First-principles data

| Crystal | Symmetry | Functional | Result |
|---|---|---|---|
| Ga2AlAsSe2S | Cm | r2SCAN+rVV10 | formation energy -0.72 eV per atom |
| ThCN | #12 | HSE06 hybrid DFT | computed least direct gap 2.91 eV |
| Ba4P2O | #139 | r2SCAN+rVV10 | density 4.75 g/cm³; energy above competing phases 12 meV/atom; cohesive energy 4.40 eV/atom |
| Ba2Ru2O7(110) slab | #227 | r2SCAN meta-GGA | surface energy 0.45 J/m² |
| LiTl2GaF6 | #225 | r2SCAN meta-GGA | volume 13.8 Å³ per atom |
| Fe13Ga3(100) slab | #38 | r2SCAN meta-GGA | surface energy 1.93 J/m² |
| Y4MnGa12 | #229 | r2SCAN meta-GGA | shear modulus 54 GPa; Young's modulus 132 GPa |
| Na2LaTa2O7 | I4/mmm | r2SCAN meta-GGA | volume 13.5 Å³ per atom |